DFT results

Task: estimate the r²SCAN result for ordered Ba$_{0.5}$Ca$_{0.5}$ReH$_{9}$ (P-3m1) (remark: doubtful: it includes the strain energy of another functional's geometry).
Answer: ΔH$_{mix}$ relative to CaReH$_{9}$ (P63/mmc) and BaReH$_{9}$ (P63/mmc) 3.818 meV atom⁻¹